Calculated properties

Within r2SCAN, Al5Ga4Zn (space group Pmmm, No. 47) is found to have a mean Bader basin volume V_Bader of Zn of 17.0 Å^3, a mean Bader basin volume V_Bader of Ga of 18.8 Å^3 and a mean Bader basin volume V_Bader of Al of 14.1 Å^3.